Calculated properties

compound  space group  method  ΔH_f [eV atom⁻¹]
Sc3AuIn2Al3  #189  PET-OMAD-S (machine-learned potential)  -0.5